Simulation summary

With PBE0-D3(BJ)/SMD//B3LYP-D4, we obtain for H2O2-induced Ti–N bond breaking without O–O dissociation at an oxidized titanium nitride surface in water (cluster model: Ti(OH)3-NHTi(OH)3) (3 extra explicit H2O, [etchant] = 1 M, incoming ligand coordinates to the metal first) (remark: this method missed its lab check; includes the metal's uptake of water; the metal may hold too few waters; forms with a further bridge, which can be much lower, were left out) a Gibbs energy of the reactant complex relative to the separated reactants (25 °C) of -6.0 kJ/mol, a Gibbs energy of the first transition state relative to the separated reactants (Ti-O forms, 25 °C) of -9.0 kJ/mol, a Gibbs energy of the first intermediate relative to the separated reactants (with the bond whole and a new group other than water on the metal, 25 °C) of -15.5 kJ/mol, a Gibbs energy of the second transition state relative to the separated reactants (H transfer, 25 °C) of -7.3 kJ/mol, a Gibbs energy of the second intermediate relative to the separated reactants (with the bond whole and a new group other than water on the metal, 25 °C) of -29.9 kJ/mol and a Gibbs energy of the third transition state relative to the separated reactants (H transfer, 25 °C) of -33.7 kJ/mol.
With HSE06, we obtain for a complex of Ti-site Mg and Ti-site Al in rutile titanium dioxide in P42/mnm (charge 0, spin 1/2, about C1 symmetry, nucleus: Ti with 6 O at 1.80 to 2.11 Å, 3.93 Å from the atom with the most spin) (remark: a lower, rearranged state exists; the sign means little, as η is near 1) a quadrupole coupling eQVzz/h of ⁴⁷Ti of -19.1 MHz and a field-gradient asymmetry η of 0.93.
With HISS, we obtain for a complex of N-site O and Si-site Al in beta-silicon nitride (N site type: 3 × Si at mean 1.73 Å, spin polarization 1 μB at q = -1 and 0 μB at q = -2) (remark: one charge is never the lowest (negative U); the pair isn't bound at some charges) a mass-weighted displacement ΔQ between the charge states (-1/-2) of 2.12 amu^½ Å and a largest displacement of an atom between the charge states (-1/-2) of 0.37 Å.
With r2SCAN, we obtain for a complex of Sn-site Zn and Sn-site Al in tetragonal rutile tin dioxide (global-minimum configuration found for each charge state) (remark: the supercell may bias an open shell's anisotropy; not checked against measurements) a slope of the formation energy with tensile biaxial strain in the (001) plane (charge -2, Fermi level at the valence band top) of 28 meV/% and a slope of the formation energy with tensile strain under uniaxial stress along [100] (charge -2, Fermi level at the valence band top) of 6 meV/%.
With r2SCAN, we obtain for an O atom (bonded to 3 Ga and 1 Zn; 2.91 Å from the defect) at an O vacancy with one H 3.9 Å away (charge -1; as H on metal; the missing O was bonded to 1 In and 2 Ga; the metals nearest to the vacant site are In at 1.4 Å, Ga at 1.7 Å, Zn at 2.2 Å, Ga at 2.8 Å and Zn at 3.6 Å) in In-Ga-Zn oxide (amorphous, 1:2:1 metal atomic ratio) (remark: not checked against measurements; a learned potential made the glass; metals trap two of the electrons, and in HSE06 such forms are almost never as stable as charge +1; without the cell's charged background, about 0.2 eV higher per unit of positive charge; with the core hole its sign may differ) an initial-state O 1s binding-energy shift (relative to its element's mean in the defect-free film) of 0.20 eV and an initial-state O 1s binding-energy shift (relative to the same atom without the defect) of 0.02 eV.
With HSE06, we obtain for a complex of Ge-site Hf and Ge-site Hf in hexagonal germanium dioxide (charge +1, spin 1/2, about C1 symmetry, nucleus: O with 2 Hf at 2.09 to 2.13 Å, with the most spin) (remark: a lower, rearranged state exists) a net p spin on the atom (in its PAW sphere) of 0.681 electrons.
Calculations on a Zn atom (bonded to 4 O; 3.35 Å from the defect) at an O vacancy holding one H (charge +1; as H on metal; the missing O was bonded to 3 In; nearest metals In at 2.1 Å, In at 2.2 Å, In at 2.6 Å, Ga at 2.7 Å and Ga at 3.2 Å) in amorphous In-Ga-Zn oxide (In:Ga:Zn = 2:1:3) with r2SCAN (remark: not checked against measurements; a learned potential made the glass; without the cell's charged background, about 0.2 eV higher per unit of positive charge; with the core hole its sign may differ) yield an initial-state Zn 1s binding-energy shift (relative to its element's mean in the defect-free film) of -0.13 eV and an initial-state Zn 1s binding-energy shift (relative to the same atom without the defect) of 0.14 eV.
With G0W0@ωB97X-D3(BJ)//ωB97X-D3(BJ), we obtain for gaseous Y(MeCp)2 (name: bis(methylcyclopentadienyl)yttrium) (remark: not checked against measurements) a binding energy of occupied level 7 (counted from the highest, with levels of like energy grouped) of 12.7 eV, a binding energy of occupied level 8 (counted from the highest, with levels of like energy grouped) of 13.1 eV, a binding energy of occupied level 9 (counted from the highest, with levels of like energy grouped) of 13.3 eV, a binding energy of occupied level 10 (counted from the highest, with levels of like energy grouped) of 14.4 eV, a binding energy of occupied level 11 (counted from the highest, with levels of like energy grouped) of 14.6 eV and a binding energy of occupied level 12 (counted from the highest, with levels of like energy grouped) of 16.6 eV.
With rev-vdW-DF2, we obtain for HCOOH adsorbed on Mo(321) with an I precoverage of 5.4 nm⁻² (cell cross-section 1.11 nm^2) (remark: the layer rearranges into a higher form than its reference, and a lower one may exist) a shortest bond from adsorbate O to surface Mo of 2.17 Å, a shortest bond from adsorbate C to surface Mo of 2.43 Å, a longest O-C bond length within the adsorbate of 1.43 Å, a C-H bond length within the adsorbate of 1.11 Å and a O-H bond length within the adsorbate of 0.99 Å.
Calculations on the reaction Ru(tmm)(CO)3* → Ru(tmm)(CO)2* + CO* on Al-terminated RuAl(100) precovered with 5.0 C2H5 per nm² (1.61 nm² cell, tmm: trimethylenemethane) with RPBE//rev-vdW-DF2 (remark: DFT didn't follow the whole path; it binds differently on the clean surface) yield an energy of the transition state less that on the clean surface, both relative to the gas of 4.21 eV.
Calculations on a C atom (bonded to H and 2 C; one of 4 alike) of intact adsorbed benzotriazole on amorphous HfO2 with 6.7 OH per nm² (coverage 0.84 per nm²) with PBEsol ΔSCF on r2SCAN+rVV10 geometries (remark: not checked against measurements; one small patch, and a learned potential made the glass) yield a core-level C 1s binding-energy shift (relative to C bonded to H and 2 C in gaseous benzotriazole, a mean over 4 such atoms) of -0.87 eV.
With DD-PBE0 on HSE06 geometries, we obtain for Zn-site Re in ZnO (zinc oxide) (charge +3, spin 1, about C3v symmetry, nucleus: O with 3 Zn at 1.98 to 1.99 Å and 1 Re at 2.10 Å, 2.1 Å from the atom with the most spin) an isotropic ¹⁷O hyperfine coupling a of 2.22 MHz, an axial ¹⁷O hyperfine coupling b (A∥ = a + 2b) of 1.76 MHz, a quadrupole coupling eQVzz/h of ¹⁷O of -1.22 MHz and a net spin on the atom (in its Voronoi cell) of 0.038 electrons.
Calculations on a complex of Al-site Hf and Al-site Hf in AlN (aluminum nitride) (charge -1, spin 1/2, about Cs symmetry, nucleus: Al with 4 N at 1.86 to 1.90 Å, 3.14 Å from the atom with the most spin, mean of 2 alike) with r2SCAN on HSE06 geometries (remark: the isotropic part lacks core polarization) yield an isotropic ²⁷Al hyperfine coupling a of 11.0 MHz and an axial ²⁷Al hyperfine coupling b (A∥ = a + 2b) of 0.18 MHz.
Calculations on BN in P63/mmc (layered hexagonal structure, in tension along [2-1-10], other stresses relaxed) with r2SCAN+rVV10 yield a gap between the layers (at 12.5% tensile strain) of 3.240 Å, a gap between the layers (at 15% tensile strain) of 3.215 Å, a gap between the layers (at 17.5% tensile strain) of 3.174 Å, a gap between the layers (at 18.8% tensile strain) of 3.188 Å, a gap between the layers (at 20% tensile strain) of 3.168 Å and a gap between the layers (at 22.5% tensile strain) of 3.131 Å.
Calculations on the reaction Cd* + 2 F* + 2 CH3OH(g) → Cd vacancy + Cd(OCH3)2(g) + 2 HF(g) at a top Cd atom (originally bonded to 7 F) on (111) CdF2 (1.50 nm^2 surface supercell) with r2SCAN+rVV10 (remark: this method missed its lab check on which materials etch) yield an overall reaction energy per atom removed of 5.62 eV.
Calculations on the He interstitial in VSi2 (vanadium disilicide) in P6222 (at 1 bar He, assuming no compound formation) with RPBE on rescaled r2SCAN geometries (remark: not checked against measurements) yield a log10 of the solubility in He atoms per host atom (100 °C) of -77.2, a log10 of the solubility in He atoms per host atom (400 °C) of -45.6 and a log10 of the solubility in He atoms per host atom (800 °C) of -30.9.
With HSE06, we obtain for a complex of a N self-interstitial and Ga-site Al in GaN (gallium nitride) (global-minimum configuration found for each charge state) (remark: not checked against measurements) a lowest principal value of the elastic dipole (positive if it expands the crystal) (charge +1, Fermi level at the valence band top) of 9.9 eV, a middle principal value of the elastic dipole (positive if it expands the crystal) (charge +1, Fermi level at the valence band top) of 11.4 eV and a highest principal value of the elastic dipole (positive if it expands the crystal) (charge +1, Fermi level at the valence band top) of 19.4 eV.
Calculations on a Zn atom (bonded to 4 O; 3.52 Å from the defect) at interstitial H (charge +1; as a hydroxyl; nearest metals Zn at 2.4 Å, Zn at 2.5 Å, Zn at 2.5 Å, Zn at 2.6 Å and In at 2.7 Å) in amorphous In-Zn oxide (In:Zn = 1:5) with r2SCAN (remark: such values missed their lab check; a learned potential made the glass) yield a quadrupole coupling C_Q of ⁶⁷Zn of 25.5 MHz and a field-gradient asymmetry η of 0.88.
With r2SCAN with HSE06 band edges, we obtain for Sn-site Ba in Zn2SnO4 (zinc orthostannate) in P4122 (using elemental reference phases for the atomic chemical potentials) (remark: not converged with the cell's size; not checked against measurements) a formation energy with Fermi level in mid gap of 3.62 eV and a most stable charge with Fermi level in mid gap of -1 e.
Calculations on the (NO)_Se substitutional defect in an isolated InSe monolayer with dielectric-dependent range-separated hybrid r2SCAN (remark: the defect holds the carrier little better than the perfect sheet does; such values missed their lab check) yield a transition level above valence band (+2/+1) of -0.27 eV, a transition level below conduction band (+2/+1) of 3.45 eV and a transition level relative to the vacuum level (+2/+1) of -7.22 eV.
With r2SCAN + Landauer transport, we obtain for Cu at the Σ9 (114)[1-10] symmetric tilt grain boundary in bcc W (substituting for W, 1.17 solute atoms per nm²) (remark: this method missed its lab check on pure metals' clean boundaries; the functionals differ widely on the added resistance; may not be converged) a specific resistance added to the clean boundary's of 0.050 fΩ m², a specific resistance of 1.37 fΩ m², a mean electron reflection probability of 54.4 % and a Landauer conductance per area of 0.3970 ×10¹⁵ S/m².
With HSE06 on r2SCAN geometries, we obtain for an H atom (of a hydroxyl; nearest O at 0.980 and 1.92 Å; its O has In at 2.23 Å (which has 5 O), In at 2.31 Å (5 O), In at 2.38 Å (5 O)) at interstitial H (charge +1; as a hydroxyl; nearest metals In at 2.6 Å, In at 2.7 Å, In at 2.8 Å, In at 2.9 Å and In at 2.9 Å) in amorphous In2O3 (remark: such values missed their lab check, which had only other elements; a learned potential made the glass) a quadrupole coupling C_Q of ²H of 0.248 MHz and a field-gradient asymmetry η of 0.07.
Calculations on the gas-phase ion-pair formation e⁻ + AsMe2(NEtMe) → AsMe(NEtMe)⁺ + CH3⁻ + e⁻ with r2SCAN-D4//ωB97X-D3(BJ) (remark: not checked against measurements) yield a thermochemical threshold energy at 0 K of 8.77 eV.
With HSE06, we obtain for a complex of Si-site Mg and Si-site Al in 4H-silicon carbide (global-minimum configuration found for each charge state) (remark: the spin is unsure; not checked against measurements) a relaxation volume (charge -1, Fermi level at the valence band top) of 11.3 Å³, a relaxation volume (charge -1, Fermi level at the conduction band bottom) of 10.9 Å³, a slope of the formation energy with tensile biaxial strain in the (001) plane (charge -1, Fermi level at the valence band top) of -300 meV/%, a slope of the formation energy with tensile strain under uniaxial stress along [100] (charge -1, Fermi level at the valence band top, minimum over orientations) of -153 meV/% and a slope of the formation energy with tensile strain under uniaxial stress along [100] (charge -1, Fermi level at the valence band top, maximum over orientations) of -102 meV/%.
With DD-RSH-CAM, we obtain for Mg-site Au in sellaite (magnesium fluoride) (remark: a further charge may be stable; the carriers may be the host's own; a charge may not be stable; this method missed its lab check) a highest stable charge of 2 e.
Calculations on an O atom (bonded to 4 In; 2.98 Å from the defect) at interstitial H (charge +1; as a hydroxyl; nearest metals Ga at 2.4 Å, In at 2.6 Å, In at 2.7 Å, In at 2.8 Å and In at 3.1 Å) in a-InGaO (In:Ga = 3:1) with r2SCAN (remark: such values missed their lab check; a learned potential made the glass) yield a quadrupole coupling C_Q of ¹⁷O of 2.81 MHz and a field-gradient asymmetry η of 0.54.
With LAK with a full core hole on r2SCAN geometries, we obtain for an O atom (neighbours Ga at 1.83 Å (which has 4 O), Zn at 1.85 Å (3 O), Zn at 2.01 Å (4 O); 2.59 Å from the defect) at an O vacancy (charge 0; the missing O was bonded to 2 Ga and 1 Zn; nearest metals Ga at 1.5 Å, Ga at 1.6 Å, Zn at 2.4 Å, Ga at 3.3 Å and Zn at 3.5 Å) in amorphous In-Ga-Zn oxide (In:Ga:Zn = 1:3:6) (remark: such values missed their lab check; a learned potential made the glass) a shift of the onset of the O K-edge absorption (relative to the same atom without the defect) of -0.40 eV and a shift of the centroid of the O K-edge absorption (relative to the same atom without the defect) of -0.10 eV.
Calculations on a surface Zr atom (bonded to 6 O, and to N of the adsorbate; 1.3 Å below the adsorbate-free surface's top heavy atom) beside the adsorbed product of the step O-H* + O-Hf(NEtMe)3* → (O)2Hf(NEtMe)2* + HNEtMe (earlier: Hf(NEtMe)4 binds at O-H and loses NEtMe as HNEtMe) on hydroxylated m-ZrO2(-111) at a bridging OH coverage of 4.5 nm⁻² (0.75 nm⁻² coverage) with r2SCAN on r2SCAN+rVV10 geometries (remark: the product may have lower forms) yield a Bader charge of Zr (ground state) of 2.62 e and a Bader charge of Zr (with the core hole, counting its charge) of 2.64 e.
With LAK on r2SCAN geometries, we obtain for an In atom (bonded to 6 O; 3.54 Å from the defect) at interstitial H (charge -1; as H on metal; nearest metals Ga at 1.7 Å, Zn at 1.8 Å, Ga at 2.7 Å, Ga at 3.1 Å and In at 3.2 Å) in In-Ga-Zn oxide (amorphous, 2:3:1 metal atomic ratio) (remark: such values missed their lab check, which had only other elements; a learned potential made the glass; usually not the lowest form at this charge) a quadrupole coupling C_Q of ¹¹⁵In of -234 MHz.
Calculations on Hf(C2H2O3)(H2O)6²⁺ (aq) (dodecahedral, singlet, ligand bound by 1 alcohol O and 1 carboxyl O; ligand, in any protonation state: glycolate) with B3LYP-D4/C-PCM with no outer waters yield a O-H bond length of the most positive H of 0.972 Å, a zero-point energy of 509.2 kJ/mol and a coordination number of Hf of 8.
Calculations on the reaction Rh(cod)(Cp)* → Rh(cod)* + (Cp)* on Rh(211) precovered with 1.1 (Cp) per nm² (1.78 nm² cell, cod: 1,5-cyclooctadiene) with RPBE//rev-vdW-DF2 (remark: an adsorbate's ring lies on the surface, and has nearly left its metal; the reactant is unbound in this method, so this means little) yield an activation barrier from the adsorbed reactant of 0.15 eV.
With HSE06, we obtain for a complex of Al-site Zr and O-site N in corundum (alumina) (charge -1, spin 1/2, about C1 symmetry, nucleus: Al with 6 O at 1.81 to 1.99 Å, 3.58 Å from the atom with the most spin) (remark: the isotropic part lacks core polarization) an isotropic ²⁷Al hyperfine coupling a of 15.1 MHz and an axial ²⁷Al hyperfine coupling b (A∥ = a + 2b) of 0.77 MHz.